DFT results

Compound, Symmetry, System, Functional, Remark, Substitutional energy [eV]
HfO₈P₂Sr, "C2/m, monoclinic", "P-site As (AsP), 1 in 6", HSE06 hybrid DFT, doubtful, 4.12